DFT results

Crystal & Symmetry & System & Theory & Remark & Result \\
\hline
amorphous phase of InGaZnO$_4$ (3 K/ps quench) & - & O atom (bonded to 1 In, 1 Ga and 1 Zn; 3.46 Å from the defect) at interstitial H (charge -1; as H on metal; nearest metals Zn at 1.6 Å, Zn at 1.7 Å, Ga at 2.7 Å, In at 2.9 Å and In at 3.3 Å) & LAK on r2SCAN geometries & such values missed their lab check; a learned potential made the glass; usually not the lowest form at this charge & ¹⁷O quadrupole coupling constant (C_Q) 5.05 MHz \\
cristobalite-like GeSe2 & I-42d & In on Ge's site & hybrid DFT (HSE06) & a lower state may be missing; a further charge may be stable; not checked against measurements & most positive stable charge 1 e; lowest stable charge state -1 e \\
isolated slab with 6 metal-atom layers built from bulk non-polar Pbcn ZrO$_2$ in the (001) orientation & - & indexing cell 5.0 Å × 5.6 Å × 5.2 Å, H$_2$O uptake of 2 per 28 Å² per side & r2SCAN+rVV10 & not checked against measurements; the Pbcn crystal isn't quite a minimum; it may have no barrier to the lower form; only metastable & average nearest-neighbour bond length in cation plane 1 counted inwards from the surface (mean of upper and lower faces) 2.100 Å; average nearest-neighbour bond length in cation plane 2 counted inwards from the surface (mean of upper and lower faces) 2.099 Å; average nearest-neighbour bond length in cation plane 3 counted inwards from the surface (mean of upper and lower faces) 2.097 Å \\
bare bixbyite In2O3(111) & - & surface O atom (bonded to 3 In; 0.4 Å below the surface's top heavy atom; one of 3 alike) & PBEsol ΔSCF on r2SCAN+rVV10 geometries & - & E$_B$(O 1s) (E$_{vac}$ = 0, calibrated to one experimental line) 534.73 eV; oxygen 1s core-electron binding energy shift (ΔCEBE) from the same level in the substrate -0.38 eV \\
silicon & - & complex of substitutional Pt and substitutional Al, charge 0, spin 1/2, about C1 symmetry, nucleus: Pt with 3 Si at 2.34 to 2.35 Å and 1 Al at 2.44 Å, part of the defect, 2.35 Å from the atom with the most spin & hybrid DFT (HSE06) & - & spin density integrated over the atom's Voronoi cell 0.191 electrons; net s-electron spin within the atom's projector augmented-wave sphere -0.002 electrons; N$_p$↑ − N$_p$↓ in the atom's PAW sphere 0.027 electrons; integrated d spin density inside the atomic PAW sphere 0.048 electrons \\
one Pt atom on free-standing pristine monolayer h-BN, at 2% biaxial tension & - & at the site where it adsorbs & r2SCAN+rVV10 & - & net atomic charge of Pt from Bader analysis -0.09 e; Hirshfeld moment on Pt 0.00 μB; M$_{tot}$ 0 μB; d$_{min}$(Pt–N) 2.00 Å \\
hydroxylated monoclinic HfO2(-111), with 2.3 terminal OH and 2.3 bridging OH per nm² & - & band of the C-O stretch of CO bonded to Mo (the lower in wavenumber of 2 such; 2 modes per cell) at the reacting site after the step Mo(CO)6 → Mo(CO)5* + CO, 1.3 nm² cell & r2SCAN+rVV10 & not checked against measurements; the product may have lower forms & IR intensity per cell with the field normal to the surface 290 km/mol \\
GaAs & F-43m & Mg on Ga's site at the As core of the perfect 60° dislocation, Burgers vector 1/2⟨110⟩, line along ⟨110⟩, glide plane (111), core structure: glide set, with a 5/7 ring and a single period, one defect per 16.0 Å of line & HSE06 on r2SCAN geometries & not checked against measurements & thermodynamically stable defect charge state at the core, midgap Fermi level -1 e; ground-state charge of the defect in bulk material away from the dislocation, E$_F$ at the middle of the band gap -1 e \\
N_O defect in a-In-Ga-Zn-O with a cation ratio of In:Ga:Zn = 2:3:1 & - & nearest neighbors of the original O atom: Ga (1.86 Å), Zn (2.05 Å), In (2.10 Å), In (2.30 Å) & hybrid DFT (HSE06) & a learned potential made the glass; not checked against measurements, and a related check on crystals missed; a single hole may be bound too weakly; one site in one model & effective correlation energy U -1.05 eV \\
otherwise hydrogen-terminated Si(001) 2x1 surface whose outermost substrate layer is Ge & - & reaction GeH2* → Ge* + H2(g) (elimination from an adsorbed fragment; the group's H leaves with one of its own H atoms) bridging the two atoms of one dimer (Ge and Ge), 2.36 nm² surface cell & r2SCAN+rVV10 & not checked against measurements & reaction energy ΔE$_r$ to the isolated products 0.77 eV \\
Si$_2$H$_6$(ads) → SiH$_3$SiH$_2$(ads) + H(ads) on Ni-terminated δ-Ni$_2$Si(100) (axes b < a < c) & - & - & harmonic transition-state theory on rev-vdW-DF2 & this method missed its lab check on barriers; a bond is so stretched that an adsorbate may be little more than its pieces; it probably has a faster way to split & log10 of the reverse rate coefficient in s⁻¹ per surface site at 300 °C, for unit coverages of the reacting species 11.7 \\
C–H bond scission of adsorbed CH to C* and H* on Rh(111) & - & - & rev-vdW-DF2 & - & C-H bond length in the transition state (breaking bond) 1.61 Å; magnitude of the TS imaginary frequency with the slab atoms held fixed 853 cm^-1; net adsorbate charge at the transition state from Bader analysis -0.34 e; change in forward activation energy on including zero-point energy -0.13 eV \\
amorphous HfO2 between TiN(001) electrodes with 5.2 more O per nm² & - & added O atom (bonded to 6 Ti at 2.19 to 2.24 Å; 4.3 Å into the electrode from the electrode's outer plane) at O on N's site (4.3 Å into the electrode from the electrode's outer plane) in a stack & r2SCAN ΔSCF & atoms' shifts narrowly missed their lab check; one small model of the interface; the stack has a lower, rebuilt form; the shift's zero is unsure by a few tenths of an eV; includes this model's interface dipole & O 1s binding energy minus its average over sites 3 to 5.5 Å from the metal in amorphous HfO$_2$ without the defect 1.48 eV \\
atomic Cl adsorbed on Si-terminated tetragonal MoSi2(112) precovered with 4.0 N(CH3)2 per nm² & - & surface cell area 1.24 nm² & r2SCAN+rVV10//rev-vdW-DF2 & the same calculation in rev-vdW-DF2 missed its lab check on clean surfaces & binding energy to the surface (negative if bound) -3.66 eV; weakening of adsorption relative to the clean surface (positive if weaker) 0.22 eV \\
Ge(100)-(2×1), with one Cl on each dimer atom & - & etch step (*Ge)2(*GeCl)GeCl + MeOH(g) → (*Ge)2(*GeCl)Ge(OCH3) + HCl(g) (MeOH replacing Cl), 1.28 nm² cell & HSE06-D3(BJ)//r2SCAN+rVV10 & not checked against measurements & E$_{ads}$ of the reactant (negative if bound) -0.30 eV; E(separated products) − E(separated reactants) 0.53 eV; reaction energy ΔE$_r$ (free reactants to adsorbed products, desorption excluded) 0.28 eV; E$_{des}$ of the gaseous product 0.25 eV \\
non-crystalline In–Ga–Zn oxide with [In]:[Ga]:[Zn] = 1:1:2 & - & O atom (neighbours Zn at 1.87 Å (which has 4 O), Zn at 1.92 Å (4 O), In at 2.12 Å (5 O); 3.22 Å from the defect) at an O vacancy (charge +2; the missing O was bonded to 1 In, 1 Ga and 2 Zn; nearest metals Zn at 2.4 Å, Zn at 2.4 Å, Ga at 2.6 Å, Zn at 3.3 Å and Ga at 3.4 Å), 1 eV smearing, energy calibration from the experimental ZnO peak position & r2SCAN with half a core hole & not checked against measurements; a learned potential made the glass; includes a lasting rearrangement of the glass & cross section at the 1st of 3 maxima in the O K-edge NEXAFS spectrum 0.89 Mb; peak absorption cross section at the oxygen K edge (2nd peak out of 3) 0.91 Mb; O K-edge XANES peak cross-section (peak 3 of 3) 0.87 Mb \\
hexagonal 2H-MoS$_2$ (P63/mmc) with Mo sites 4.17% occupied by V (7.7×10²⁰ dopants/cm³) & - & layered bulk, neutral dopants in a periodic supercell, undoped r2SCAN+rVV10 lattice parameters, without SOC & LAK on r2SCAN+rVV10 geometries & not checked against measurements & E$_V$ − E$_F$ (undoped host with the same number of holes in jellium) 0.385 eV \\
wurtzite GaN & P63mc & B on Ga's site next to interstitial N, charge 0, spin 1/2, about Cs symmetry, nucleus: Ga with 4 N at 1.94 to 1.97 Å, 4.28 Å from the atom with the most spin, mean of 2 alike & hybrid DFT (HSE06) & the isotropic part lacks core polarization & gallium-69 contact hyperfine constant 13.5 MHz; ⁶⁹Ga anisotropic hyperfine parameter b (A∥ = a + 2b) 1.49 MHz \\
a-SiO$_2$ with 4.1 OH groups per nm² after chemisorption of Ru(PhEt)(Et-chd) at a surface O-H site to form O-Ru(PhEt)(Et-chd·H)* & - & reaction Ru(PhEt)(Et-chd·H)* + H2 → RuH(PhEt)* + Et-chd·H2, 1.45 nm² periodic slab, gas held at 10 Pa & transition-state theory on HSE06-D3(BJ)//r2SCAN+rVV10 & not checked against measurements; one patch of a glass that a learned potential made; the precursor's own reaction is doubtful; the slab has a lower form & Arrhenius activation energy for desorption of the gaseous product at 250 °C 0.65 eV; decadic logarithm of the rate constant for release of the gaseous product from the surface in s⁻¹ at 250 °C 11.1 \\
CaCo$_2$Si$_2$ & I4/mmm & - & TASK & not checked against measurements & a-axis ρ₀λ figure of merit in the constant-mean-free-path approximation 18.0 ×10⁻¹⁶ Ω m²; c-axis ρ₀λ figure of merit in the constant-mean-free-path approximation 13.0 ×10⁻¹⁶ Ω m²; directionally averaged resistivity–mean free path product, constant-λ approximation 15.9 ×10⁻¹⁶ Ω m² \\
gaseous ReOF & - & name: fluorooxorhenium & r2SCAN-D4//ωB97X-D3(BJ) & the singlet is spin-contaminated, so the true gap is probably about twice this & E$_{el}$(S = 0) − E$_{el}$(S = 1) 0.36 eV \\
β-Si3N4(0001) with 6.0 NH2 and 6.0 NH per nm² & - & reaction N-Si(SiCl3)Cl2* + NH3 → N-Si(SiCl3)Cl(NH2)* + HCl (co-reactant's ligand exchange; following N-H* + Si2Cl6 → N-Si(SiCl3)Cl2* + HCl; the grafted Si is bonded to one NH of the surface; SiCl3 = trichlorosilyl), 1.50 nm² cell & HSE06-D3(BJ)//r2SCAN+rVV10 & not checked against measurements & reactant adsorption energy (negative if bound) -0.54 eV; energy of reaction between isolated reactants and isolated products 0.43 eV; E$_{rxn}$ at the most stable site found (separated products vs. separated reactants) 0.28 eV; E(adsorbed products) − E(separated reactants), before desorption 0.03 eV; energy required to desorb the gaseous product 0.39 eV \\
Br-atom loss on electron ionization of gaseous CClBrI (products: CClI⁺ + Br + 2 e⁻) & - & - & B2GP-PLYP-D3(BJ)//ωB97X-D3(BJ) & not checked against measurements & thermodynamic threshold energy at 0 K 10.85 eV \\
nickel disilicide & Fm$\bar{3}$m & vacancies created by randomly removing Ni atoms, 5.8 defects per 100 lattice sites, i.e. 17% of the Ni sublattice & r2SCAN on PBEsol geometries & - & density of states at the Fermi level 0.28 states/(eV atom) \\